Computed values

Calculations on Sr2MgZn in P4mm with HSE06 hybrid DFT yield an elastic-constant Debye temperature TD of 192.6 K.